Q: What does HISS give for Ti incorporated on the Al sublattice in ordered Ga0.75Al0.25P0.75Sb0.25 [Amm2, no. 38] (sublattice concentration 1/4) (remark: doubtful)?
A: The calculated width of the largest electronic gap close to E_F is 1.326 eV.

Q: What does r²SCAN give for Mg2HgZnS4 [P3m1]?
A: The calculated width of the largest electronic gap close to E_F is 1.568 eV and the calculated energy gap between occupied and unoccupied states is 1.568 eV.

Q: What does r2SCAN+D3(BJ)-ATM give for P substituting for O (3-fold site) in CsOsNO3 [Pnma] (1 in 12)?
A: The calculated width of the largest electronic gap close to E_F is 1.331 eV and the calculated energy gap between occupied and unoccupied states is 1.331 eV.

Q: What does BEEF-vdW give for Sb incorporated on the W sublattice in AlO4W [C2/m, no. 12] (sublattice concentration 1/6)?
A: The calculated width of the largest electronic gap close to E_F is 1.340 eV and the calculated energy gap between occupied and unoccupied states is 0.000 eV.